r²SCAN run on Au2SbTe (space group R3m) finished: (ρλ)_max (worst transport axis) = 14.4 ×10⁻¹⁶ Ω m²
r²SCAN run on Ba9Pb3N2 (space group No. 164) finished: electron occupation of the 2p subshell per nitrogen atom = 4.7, N 2p-band center vs. E_F (occupied states) = -2.29 eV
r²SCAN run on Ca2AgGa (space group No. 225) finished: interband contribution to ε_2 at 3 eV = 7.2, interband contribution to ε_2 at 5 eV = 5.5
r²SCAN+U run on CrNbO4 (space group No. 60) finished: average Bader charge of Cr = 1.90 e, average Bader charge of Nb = 2.91 e, average Bader charge of O = -1.20 e
r²SCAN run on LaPd6Al (space group No. 123) finished: Fermi-level density of states = 0.39 per eV per atom
r²SCAN run on TaCuZn2 (space group No. 99) finished: interband contribution to ε_2 at 3 eV = 19, interband contribution to ε_2 at 5 eV = 11
r²SCAN run on Ni6ZnAl (space group No. 187) finished: Fermi-level density of states = 0.63 per eV per atom
r²SCAN run on GaVO4 (space group Cmcm) finished: electron DOS mass m_de = 9.7 m0, conduction-band effective DOS at 300 K = 7.5e+20 per cm³, E_CB2 − E_CB1 = 0.00 eV, effective mass of holes = 1.9 m0, density-of-states mass m_d* for holes = 2.0 m0, N_v at 300 K = 7.1e+19 per cm³